Simulation summary

In2GeS in I-42d, at 300 K / r²SCAN+rVV10 / cutoff frequency for 50% of the phonon heat transport in 100 nm grains: 48 1/cm / cutoff frequency for 90% of the phonon heat transport in 100 nm grains: 112 1/cm